Calculated properties

crystal; symmetry; system; functional; remark; result
rhombohedral intermetallic La2Rh7; R-3m; after r2SCAN structural relaxation; PBEsol + Boltzmann transport with a constant mean free path; not checked against measurements; "orbital contribution to the transverse MR ratio (3-axis avg., B·λ = 100 T·nm) 5.6 %; orbital contribution to the transverse MR ratio (3-axis avg., B·λ = 1000 T·nm) 93 %; orbital Δρ/ρ (B ∥ I, three-axis average, Bℓ = 100 T nm) 2.8 %; orbital Δρ/ρ (B ∥ I, three-axis average, Bℓ = 1000 T nm) 32 %"
the reactant complex of the gas-phase reaction HfCpCl3 + B(OH)(OSiH3)2 → Hf(OB(OSiH3)2)Cl3 + CpH; -; "singlet; second reactant: a molecular model of boron's hydroxyl; surface modeled: silica"; ωB97M-V//ωB97X-D3(BJ); not checked against measurements; ΔH(298 K) relative to separated reactants -40.7 kJ mol⁻¹
individual Fe atom on a free-standing 1H-TaS2 membrane with a single-atom Ta vacancy; -; -; rev-vdW-DF2; "not checked against measurements; the atom falls into the opening, which then holds it; a hop in from further out wasn't calculated; leaving the opening costs more"; penetration barrier through the sheet from the landing site 0.00 eV
Si(100)-(2×1), with one H on each dimer atom; -; PH3 adsorbed, 1.18 nm² cell, gas at 10 Pa; transition-state theory on optB88-vdW//r2SCAN+rVV10; not checked against measurements; base-10 logarithm of the equilibrium fractional coverage of the intact adsorbate at 250 °C, without reactions -8.3
amorphous In2O3; -; "In atom (bonded to 6 O; to 5 O without the defect; 2.71 Å from the defect) at interstitial H (charge -1; as a hydroxyl; nearest metals In at 2.7 Å, In at 2.9 Å, In at 2.9 Å, In at 3.0 Å and In at 3.2 Å)"; LAK on r2SCAN geometries; "such values missed their lab check, which had only other elements; a learned potential made the glass; the structure isn't a minimum in HSE06; it may ionize in a larger cell; metals trap two of the electrons, and in HSE06 such forms are almost never as stable as charge +1; includes a lasting rearrangement of the glass"; ¹¹⁵In nuclear quadrupole coupling constant (C_Q) 146 MHz
the aqueous cleavage of the Si-Si bond of Si(OSiH3)3-SiH3 (a cluster model of silicon under its native oxide) by HF2⁻; -; 3 further explicit waters, etchant at 1 mol/L, associative path; ωB97M-V/SMD//B3LYP-D4; "this method missed its lab check; B3LYP-D4 and ωB97M-V disagree, so the saddle may be misplaced"; "maximum Gibbs energy rise from the reactants or any minimum to a later transition state at 25 °C 75.9 kJ mol⁻¹; decadic logarithm of the Eyring–Polanyi rate per bond in s⁻¹ at 25 °C with etchant at 1 mol dm⁻³ -0.5; dilute-limit log k at 25 °C (k = second-order Eyring rate constant per bond in M⁻¹ s⁻¹) -0.5"
addition of H2O to [Si(C2H4NO2)(OH)4]⁻ with loss of H⁺ to form [Si(C2H4NO2)(OH)5]²⁻ in aqueous media; -; ligand, in any protonation state: glycinate; ωB97M-V/SMD//B3LYP-D4 with 12 explicit outer waters; "this method missed its lab check; the method's mean absolute error on like measurements is 1.6 log units"; "ionisation constant pKa at 25 °C 13.0; standard Gibbs free energy of reaction at 25 °C 74.5 kJ mol⁻¹"
dissociative electron attachment to gas-phase InF2(OH) yielding InF(OH)⁻ + F; -; -; PBE0-D3(BJ)//ωB97X-D3(BJ); not checked against measurements; thermochemical onset at 0 K 1.60 eV
TiAl3; I4/mmm; cleavage on the (110) plane, D022 structure, cut between atomic planes 1.35 Å apart, with Al outermost on one side and Ti and Al on the other; DFT-r2SCAN; r2SCAN probably overstates the clean faces' magnetism; "maximum atomic moment m_max at a rigid cleavage opening of 1.9 Å 0.66 Bohr magnetons; maximum atomic moment m_max at a rigid cleavage opening of 2.6 Å 0.77 Bohr magnetons; maximum atomic moment m_max at a rigid cleavage opening of 3.6 Å 0.82 Bohr magnetons; maximum atomic moment m_max in the large-separation limit of rigid cleavage 0.84 Bohr magnetons"
second transition state in the aqueous cleavage of the Ge-S bond of Ge(OH)3-SGeH3 (a cluster model of sulfur-passivated germanium) by HCl; -; "3 further explicit waters, etchant at 1 mol/L, its parts already together, associative path; at this point: Ge-S breaks"; ωB97M-V/SMD//B3LYP-D4; -; "WBI(Ge–S_leaving) 0.27; intrinsic atomic orbital (IAO) charge on the Ge center 1.54 e; q_IAO(leaving S) -0.28 e"
gallium(III) nitride; -; point defect Ru_Ga, spin magnetic moments of 3 and 4 μB in charge states 0 and -1, respectively, metastable in charge state 0; DFT-HSE06; "a lower electronic state was found; the spin is unsure"; "E(−1/0) - E_VBM 2.47 eV; E_CBM - E(−1/0) 0.74 eV"
interstitial H in amorphous In-Zn oxide (In:Zn = 1:1); -; -; HISS; "a learned potential made the glass; not checked against measurements; some of its traps are shallow in r2SCAN, and may ionise in a larger cell"; standard deviation over samples of the +1/-1 transition level, between each charge's most stable site 0.27 eV